PET-OMAD-S+D3(BJ) (machine-learned potential) predicts that wurtzite cadmium(II) selenide in P63mc (+1% uniaxial strain along [0001]) has an energy relative to the unstrained cell of 0.482 meV/atom and a uniaxial stress, positive in tension of 0.580 GPa. PET-OMAD-S (machine-learned potential) predicts that ZrVWC2 in R3m has an elastic constant C44 of 89.27 GPa, a Poisson's ratio (Hill average) of 0.295, a longitudinal speed of sound in a polycrystal of 6.175 km/s, a transverse speed of sound in a polycrystal of 3.329 km/s and an elastic Debye temperature of 484.0 K.